DFT results

Ag₂ZnIn₂S₅ [Cm, #8], point defect V_{In}, site 2a at 0.81 0 0.8 by HSE06 hybrid DFT (remark: further charges may be stable) => (+1/−1) transition level above the valence band 0.43 eV, (+1/−1) transition level below the conduction band 0.81 eV, (−1/−3) transition level above the valence band 0.85 eV, (−1/−3) transition level below the conduction band 0.39 eV
Ag2InBSe4 [I-4], Se vacancy by DD-RSH-CAM (remark: further charges may be stable) => (+2/0) transition level above the valence band 0.67 eV, (+2/0) transition level below the conduction band 1.17 eV